crystal  case  theory  remark  result
amorphous HfO<sub>2</sub> film surface with an areal OH density of 6.7/nm²  reaction HfCl4 → HfCl3* + Cl* at a full inhibitor layer of benzenethiol (bound by PhSH + OH* → C6H5S* + H2O; 4.2 per nm²), less one molecule per cell,, 1.19 nm² cell, gas at 10 Pa  transition-state theory on ωB97M-V//r2SCAN+rVV10  not checked against measurements; one patch of a glass that a learned potential made; the top may be a constrained point on the way into the layer; with estimated vibrations  log k (base 10, k in s⁻¹) for the surface reaction from the adsorbed state at 250 °C 2.9
bare Cu(111) surface  reaction [C4H9S]* + Ru(dmpd)2 → dmpd* + [C4H9S]Ru(dmpd) (Ru(dmpd)2 = bis(2,4-dimethylpentadienyl)ruthenium) at a full inhibitor layer of butanethiol (bound by BuSH → C4H9S* + ½ H2; 6.1 per nm²), less one molecule per cell,, 1.48 nm² cell, gas at 10 Pa  transition-state theory on optB88-vdW//r2SCAN+rVV10  not checked against measurements; an inhibitor lifts off the surface, over an unknown barrier; from a constrained structure, not a true saddle; with estimated vibrations  log k (base 10, k in s⁻¹) for the surface reaction from the adsorbed state at 250 °C -29.2
Ru(0001)-(2×2)-O (0.25 ML, hcp sites)  reaction HfCl4 → HfCl3* + Cl* at a full inhibitor layer of butanethiol (bound by BuSH → C4H9S* + ½ H2; 5.7 per nm²), 1.76 nm² cell, gas at 10 Pa  transition-state theory on rev-vdW-DF2//r2SCAN+rVV10  not checked against measurements; the inhibitors move aside, over an unknown barrier; the top may be a constrained point on the way into the layer; with estimated vibrations  log k (base 10, k in s⁻¹) for the surface reaction from the adsorbed state at 250 °C -13.1
bare W(110) surface  reaction HfCp(NMe2)3 → C11H22HfN3* + H* (by C-H scission; HfCp(NMe2)3 = (cyclopentadienyl)tris(dimethylamido)hafnium) at a full inhibitor layer of 1-octanethiol (bound by OctSH → C8H17S* + ½ H2; 6.1 per nm²), 1.48 nm² cell, gas at 10 Pa  transition-state theory on rev-vdW-DF2//r2SCAN+rVV10  not checked against measurements; from a constrained structure, not a true saddle; the inhibitors move aside, over an unknown barrier; with estimated vibrations  log k (base 10, k in s⁻¹) for the surface reaction from the adsorbed state at 250 °C -125.2
amorphous SiO2 with 4.1 OH per nm²  reaction O-H* + Ir(MeCp)(chd) → O-Ir(MeCp)(chd·H)* (Ir(MeCp)(chd) = (1,3-cyclohexadiene)(methylcyclopentadienyl)iridium) at a full inhibitor layer of (dimethylamino)trimethylsilane (bound by SiMe3(NMe2) + H* → SiC3H9* + C2H7N; 2.8 per nm²), less one molecule per cell,, 1.45 nm² cell, gas at 10 Pa  transition-state theory on rev-vdW-DF2//r2SCAN+rVV10  not checked against measurements; one patch of a glass that a learned potential made; the slab has a lower form; with estimated vibrations  log k (base 10, k in s⁻¹) for the surface reaction from the adsorbed state at 250 °C -7.8
amorphous MoO<sub>3</sub> with 4.1 OH/nm² (model of the native oxide on Mo)  reaction Ru(tmm)(CO)3 → Ru(tmm)(CO)2* + CO (Ru(tmm)(CO)3 = tricarbonyl(trimethylenemethane)ruthenium) at a full inhibitor layer of butanethiol (bound by BuSH + OH* → C4H9S* + H2O; 4.1 per nm²), less one molecule per cell,, 1.46 nm² cell, gas at 10 Pa  transition-state theory on optB88-vdW//r2SCAN+rVV10  not checked against measurements; from a constrained structure, not a true saddle; one patch of a glass that a learned potential made; with estimated vibrations  log k (base 10, k in s⁻¹) for the surface reaction from the adsorbed state at 250 °C -6.4
bare TiN(100)  reaction RuCpEt(CO)2 → Ru(C5H5)Et(CO)* + CO* (RuCpEt(CO)2 = dicarbonyl(cyclopentadienyl)(ethyl)ruthenium) at a full inhibitor layer of bis(dimethylamino)dimethylsilane (bound by SiMe2(NMe2)2 → SiC4H12N* + C2H6N*; 1.1 per nm²), 1.78 nm² cell, gas at 10 Pa  transition-state theory on rev-vdW-DF2//r2SCAN+rVV10  not checked against measurements; from a constrained structure, not a true saddle; its electronic state is in doubt; with estimated vibrations  log k (base 10, k in s⁻¹) for the surface reaction from the adsorbed state at 250 °C -1.4
amorphous Al<sub>2</sub>O<sub>3</sub> film surface with an areal OH density of 7.2/nm²  reaction O-H* + SiHCl3 → O-SiCl3* + H2, 1.11 nm² cell, gas at 10 Pa  transition-state theory on r2SCAN+rVV10  this method missed its lab check on sticking probabilities; a higher saddle may lie on the way; includes a surface proton's move; one patch of a glass that a learned potential made; other bonds change too; the slab has a lower form  log k (base 10, k in s⁻¹) for the surface reaction from the adsorbed state at 250 °C 6.9
bare Mo(110) surface  reaction MoO2Cl2 → MoOCl2* + O* at a full inhibitor layer of CF3C2H4SH (bound by CF3C2H4SH → C3H4SF3* + ½ H2; 5.9 per nm²), 1.54 nm² cell, gas at 10 Pa  transition-state theory on optB88-vdW//r2SCAN+rVV10  not checked against measurements; from a constrained structure, not a true saddle; its electronic state is in doubt; the top may be a constrained point on the way into the layer; with estimated vibrations  log k (base 10, k in s⁻¹) for the surface reaction from the adsorbed state at 400 °C -19.1
wz-CoO(0001) with 5.7 bridging OH nm⁻², as a model of the native oxide on cobalt  reaction Mo(PhEt)2 → C16H19Mo* + H* (by C-H scission; Mo(PhEt)2 = bis(ethylbenzene)molybdenum), 1.40 nm² cell, gas at 10 Pa  transition-state theory on rev-vdW-DF2//r2SCAN+rVV10  this method missed its lab check on sticking probabilities; a lower path may exist; a spin crossing wasn't calculated; a structure isn't fully relaxed; this method nearly closes the oxide's gap; with estimated vibrations  log k (base 10, k in s⁻¹) for the surface reaction from the adsorbed state at 250 °C -1.2